Computed values

We ran DFT-PBE on ordered Mg0.5Cd0.5Al2O4 (F-43m) ((001) plane strained biaxially by -3%) and found that its calculated Eg^dir is 3.579 eV.

We ran PBE0@PBE on ordered Si1.5Ge1.5N4 (Pm) and found that its calculated Eg^dir is 5.635 eV.

When ordered In0.5Al1.5O3 (Cm) is calculated with RPBE, the calculated Eg^dir is 2.692 eV.

We ran rSCAN on ordered Cd0.5Zn0.5F2 (Cmmm) (uniaxial strain ε = -1% along [100]) and found that its calculated Eg^dir is 3.774 eV.

We ran DFT-PBEsol on ZnHfO3 (R32) (under uniaxial strain of +2.25% in the [0001] direction, other dimensions fixed) and found that its calculated Eg^dir is 3.460 eV.

When Al2YLaO6 (R32) ((0001) plane strained biaxially by -1.5%) is calculated with GW (G0W0@PBE), the calculated Eg^dir is 6.798 eV.

We ran rVV10 on ordered MoS0.25Se1.75 (Pm) (under uniaxial strain of +2% in the [100] direction, other dimensions fixed) and found that its calculated Eg^dir is 1.074 eV.

When SrBa2O3 (P-3m1) (P = 4 GPa) is calculated with DFT-PBE, the calculated Eg^dir is 2.307 eV.

When AsB3O6 (C2) (uniaxial strain ε = +2% along [001]) is calculated with HSE06@PBE, the calculated Eg^dir is 6.348 eV.

When Sn2KRbO3 (R-3m) ((0001) plane strained biaxially by +1%) is calculated with DFT-PBE, the calculated Eg^dir is 1.049 eV.

We ran mBJ on Sn3HfS8 (R-3m) and found that its calculated Eg^dir is 1.623 eV.

When LaNaCs2Cl6 (P4/mmm) (P = 4 GPa) is calculated with HSE06@PBE, the calculated Eg^dir is 5.321 eV.